Calculated properties

r2SCAN gives tetragonal Zr2CoRu (#123) an imaginary part of the interband dielectric function at 0.5 eV of 35, an imaginary part of the interband dielectric function at 0.75 eV of 17, an imaginary part of the interband dielectric function at 1 eV of 18, an imaginary part of the interband dielectric function at 1.25 eV of 21, an imaginary part of the interband dielectric function at 1.5 eV of 21 and an imaginary part of the interband dielectric function at 2 eV of 18. r2SCAN predicts that cubic Ta3Ga2C (#213) has an imaginary part of the interband dielectric function at 3 eV of 17 and an imaginary part of the interband dielectric function at 5 eV of 13. r2SCAN predicts that tetragonal MgHf2Ir3 (#123) has an imaginary part of the interband dielectric function at 0.5 eV of 40, an imaginary part of the interband dielectric function at 0.75 eV of 38, an imaginary part of the interband dielectric function at 1 eV of 27, an imaginary part of the interband dielectric function at 1.25 eV of 20, an imaginary part of the interband dielectric function at 1.5 eV of 18 and an imaginary part of the interband dielectric function at 2 eV of 21. r2SCAN gives tetragonal Y2Rh4Ga3Ge (#115) an imaginary part of the interband dielectric function at 0.5 eV of 68, an imaginary part of the interband dielectric function at 0.75 eV of 42, an imaginary part of the interband dielectric function at 1 eV of 43, an imaginary part of the interband dielectric function at 1.25 eV of 31, an imaginary part of the interband dielectric function at 1.5 eV of 22 and an imaginary part of the interband dielectric function at 2 eV of 15. r2SCAN predicts that tetragonal TiNbMn (#107) has an imaginary part of the interband dielectric function at 3 eV of 26 and an imaginary part of the interband dielectric function at 5 eV of 13. r2SCAN gives orthorhombic HfNbAs2Te2 (#44) an imaginary part of the interband dielectric function at 3 eV of 18 and an imaginary part of the interband dielectric function at 5 eV of 13. r2SCAN gives ScW2 (Fd-3m) an imaginary part of the interband dielectric function at 3 eV of 14 and an imaginary part of the interband dielectric function at 5 eV of 12. r2SCAN gives cubic Ga2Sn (#227) an imaginary part of the interband dielectric function at 0.5 eV of 217, an imaginary part of the interband dielectric function at 0.75 eV of 159, an imaginary part of the interband dielectric function at 1 eV of 88, an imaginary part of the interband dielectric function at 1.25 eV of 56, an imaginary part of the interband dielectric function at 1.5 eV of 35 and an imaginary part of the interband dielectric function at 2 eV of 15. r2SCAN gives hexagonal Mn2AuC (#194) an imaginary part of the interband dielectric function at 3 eV of 13 and an imaginary part of the interband dielectric function at 5 eV of 9.0. r2SCAN gives Ti4WIr (P-3m1) an imaginary part of the interband dielectric function at 3 eV of 16 and an imaginary part of the interband dielectric function at 5 eV of 11. r2SCAN gives orthorhombic Mg4Sn (#74) an imaginary part of the interband dielectric function at 0.5 eV of 124, an imaginary part of the interband dielectric function at 0.75 eV of 115, an imaginary part of the interband dielectric function at 1 eV of 68, an imaginary part of the interband dielectric function at 1.25 eV of 55, an imaginary part of the interband dielectric function at 1.5 eV of 44 and an imaginary part of the interband dielectric function at 2 eV of 23. r2SCAN predicts that trigonal SrY3Al8 (#156) has an imaginary part of the interband dielectric function at 0.5 eV of 82, an imaginary part of the interband dielectric function at 0.75 eV of 47, an imaginary part of the interband dielectric function at 1 eV of 31, an imaginary part of the interband dielectric function at 1.25 eV of 23, an imaginary part of the interband dielectric function at 1.5 eV of 20 and an imaginary part of the interband dielectric function at 2 eV of 25. r2SCAN predicts that trigonal TaNiP8 (#163) has an imaginary part of the interband dielectric function at 3 eV of 16 and an imaginary part of the interband dielectric function at 5 eV of 15. r2SCAN gives tetragonal SrPtGe (#109) an imaginary part of the interband dielectric function at 3 eV of 6.8 and an imaginary part of the interband dielectric function at 5 eV of 5.2. r2SCAN+rVV10 gives hexagonal Ca3PtSn3Bi2 (#189) an imaginary part of the interband dielectric function at 3 eV of 11 and an imaginary part of the interband dielectric function at 5 eV of 8.3. r2SCAN gives hexagonal Zr3RuAl3Si2 (#189) an imaginary part of the interband dielectric function at 3 eV of 21 and an imaginary part of the interband dielectric function at 5 eV of 10.